r2SCAN predicts that CeCo12B6 [R-3m] has a C11 of 387 GPa, a C12 of 151 GPa, a C13 of 129 GPa, a C33 of 401 GPa, a C44 of 133 GPa and a C14 of -19.7 GPa.
r²SCAN+U+rVV10 shifted to the HSE06 gap predicts that CrVO2Br2 [Pmm2] has a refractive index at 589 nm for light polarized along a of 2.29, an index of refraction along b at a wavelength of 589 nm of 2.12 and an index of refraction along c at a wavelength of 589 nm of 2.19.
r2SCAN gives MgPd3Au3 [P63/m] a volume-normalized absorption cross section of a small nanosphere in water (400–700 nm) of 22 μm²/μm³ and a volume-normalized absorption cross section of a small nanosphere in water (700–1350 nm) of 5.1 μm²/μm³.
r2SCAN predicts that Zn2Al5 [C2/c] has a minimum Zn–Al interatomic distance of 2.71 Å.
r²SCAN+U shifted to the HSE06 gap gives V3(PO4)2 [No. 2] a zero-frequency electronic refractive index of 1.77, an optical dielectric constant of 3.14, a RI at 589 nm of 1.80, an optical anisotropy Δn in the long-wavelength limit of 0.028, a Δn(589 nm) of 0.029 and a reciprocal dispersive power of 41.
r²SCAN+U gives W4O4(PO4)5 [Cc] a depth of the opposite-spin VBM below the overall VBM of 1.92 eV and an energy separation between the spin-up and spin-down conduction band minima of 0.02 eV.
r²SCAN+U gives Sr2CoPdO6 [No. 2] a worst-axis ρ0λ of 56.4 ×10⁻¹⁶ Ω m².
r2SCAN predicts that CuGeP2 [No. 122] has a color coordinate L* of 50, a CIELAB a* (+ red, − green) of -1, a CIELAB b* of -20 and a CIE 1976 a,b chroma of 20.
r2SCAN predicts that Cs3Re2SF10 [No. 139] has an electronic density of states at the Fermi level N(EF) of 0.62 per eV per atom.
r2SCAN predicts that Sr2PdPt [P4/mmm] has a strontium electric field gradient (Vzz) of -0.09 ×10²¹ V/m², an asymmetry parameter η of the Sr EFG tensor of 0.00, an unsigned quadrupole coupling constant (QCC) of Sr of 0.658 MHz, a Sr NQR frequency ν_NQR (highest line) of 0.110 MHz, a palladium electric field gradient (Vzz) of 0.46 ×10²¹ V/m² and an asymmetry parameter η of the Pd EFG tensor of 0.00.
r2SCAN gives La2PdN [Cmcm] a bulk modulus B0 of 85 GPa.
r2SCAN gives SrPb3 [No. 221] an Im ε_inter at ħω = 3 eV of 4.6 and an Im ε_inter at ħω = 5 eV of 4.8.
r2SCAN predicts that Ta4Ru5Al [No. 123] has a minimum Ru–Al interatomic distance of 2.64 Å and a minimum Ta–Ru interatomic distance of 2.67 Å.
r2SCAN gives Ce2PaO6 [No. 164] a magnitude of the Ce spin magnetic moment with spin-orbit coupling of 0.48 Bohr magnetons and a total spin moment (SOC included) of 0.97 μB per formula unit.
HSE06 gives Ti3Fe8Si [No. 160] a calculated band-gap energy of 0.00 eV.
r²SCAN+rVV10 shifted to the HSE06 gap gives NdYBr5 [No. 11] (remark: 4f levels left out) a calculated absorption onset relative to the band gap of 0.19 eV, an optical absorption edge at 10 μm⁻¹ (direct transitions only) of 1.72 eV, an α_dir(589 nm) of 6.0 per μm and an ideal PCE at 0.5 μm absorber thickness (direct transitions only) of 24.1 %.